First-principles data

compound, symmetry, system, expt., functional, remark, surface energy [J/m²]
body-centered cubic gold, -, "(110)-oriented surface, 6.9 Å thick layer", Au (Fm-3m): mean surface energy = 1.41 J/m² (near melting point), PET-OMat-S (machine-learned potential), -, 0.80
zinc-blende AlAs, F-43m, "(110) surface, 8.1 Å film", -, PBEsol, doubtful: it includes the strain energy of another functional's geometry, 0.79